First-principles data

Mg₃MnO₄ [Cmmm] by PBEsol+DMFT (remark: not the ground state) -> long-time d-shell moment in the paramagnet (maximum over sites) 4.837 Bohr magnetons, max. instantaneous d moment 4.853 Bohr magnetons
Na₂HgMnCl₆ [R3] by PBEsol+DMFT -> long-time d-shell moment in the paramagnet (maximum over sites) 4.831 Bohr magnetons, max. instantaneous d moment 4.849 Bohr magnetons